Calculated properties

[vdW-DF3-opt1] B5N4Sb in Imm2, orthorhombic (remark: doubtful: it includes the strain energy of another functional's geometry): ΔE_f = -0.42 eV atom⁻¹
[PET-OMat-S (machine-learned potential)] TaNbCo3Ni3 in Amm2: ΔE_f = -0.27 eV atom⁻¹